DFT results

We ran r2SCAN-D4//PBE0-D3(BJ) on the gas-phase reaction Ga(NEt2)3 + H2O → Ga(NEt2)2(OH) + HNEt2 (remark: not checked against measurements) and found that its molar enthalpy of reaction, Δ_rH_m, at 298 K is -27.9 kJ/mol.
We ran ωB97M-V//PBE0-D3(BJ) in PySCF on the gas-phase reaction SiFI3 → SiFI + I2 (remark: not checked against measurements) and found that its 298 K enthalpy of reaction is 276.6 kJ/mol.
We ran ωB97M(2)//PBE0-D3(BJ) on the gas-phase reaction BMe3 + H2S → BMe2(SH) + CH4 (remark: not checked against measurements) and found that its molar enthalpy of reaction, Δ_rH_m, at 298 K is -84.5 kJ/mol.
When the gas-phase reaction CH3CH2OH + Si(OCH3)(OSiH3)3 → CH3OH + Si(OSiH3)3(OCH2CH3) (second reactant: a molecular model of a methoxy group; surface modeled: silica) is calculated with r2SCAN-D4//ωB97X-D3(BJ) (remark: not checked against measurements), the H(products) − H(reactants) at 298 K is -1.3 kJ/mol.
We ran r2SCAN-D4//PBE0-D3(BJ) on the gas-phase reaction S(NEt2)2 → SH(NEt2) + EtN=CHMe (remark: not checked against measurements) and found that its molar enthalpy of reaction, Δ_rH_m, at 298 K is 35.3 kJ/mol.
When the gas-phase reaction Al(CH3CH(CH2)CH3)2(CH3) → Al(CH3CH(CH2)CH3)(CH3)2 + CH3CHCH2 is calculated with optB88-vdW//PBE0-D3(BJ) (remark: not checked against measurements), the 298 K enthalpy of reaction is 71.6 kJ/mol.
When the gas-phase reaction Rh(hfac)(CO)2 → Rh(hfac)(CO) + CO (hfac: hexafluoroacetylacetonate) is calculated with ωB97M-V//PBE0-D3(BJ) (remark: not checked against measurements), the 298 K enthalpy of reaction is 200.3 kJ/mol.
We ran ωB97M-V//PBE0-D3(BJ) on the gas-phase reaction Al(NEtMe)3 → Al(NHMe)(NEtMe)2 + C2H4 (remark: not checked against measurements) and found that its molar enthalpy of reaction, Δ_rH_m, at 298 K is 76.3 kJ/mol, its reaction Gibbs energy, Δ$_r$G, at T = 298 K and p = 1 bar is 25 kJ/mol, its reaction Gibbs energy, Δ$_r$G, at T = 500 K and p = 1 bar is -11 kJ/mol and its reaction Gibbs energy, Δ$_r$G, at T = 700 K and p = 1 bar is -47 kJ/mol.